formula & symmetry & system & theory & average electron effective mass [mₑ] & measured \\
\hline
Sc$_{2}$BiLaO$_{6}$ & P-3m1, #164 & - & AM05 & 0.53 & - \\
Sb$_2$Se$_2$Te & - & nanosheet, both in-plane lattice constants changed by +0.8% & PBE+D3(BJ) & 0.12 & - \\
ZrSn3S8 & R-3m & +1.6% uniaxial strain along [0001] & AM05 & 0.48 & - \\
orthorhombic BaPbTi$_2$O$_6$ & Amm2, orthorhombic & - & PBE & 0.86 & - \\
rhombohedral In$_3$GaP$_4$ & R3m, rhombohedral & -1.6% isotropic strain within the (0001) plane & PBEsol & 0.07 & - \\
hexagonal La$_2$I$_3$Br$_3$ & P$\bar{6}$, hexagonal & -3% isotropic strain within the (11$\bar{2}$0) plane & PBEsol & 1.40 & - \\
8H-silicon carbide & - & - & PBEsol & 0.38 & SiC (α, wurtzite, P63mc): electron mass 0.6 m_e \\
monoclinic YLaSi$_2$O$_7$ & C2, monoclinic & - & PBE & 0.60 & - \\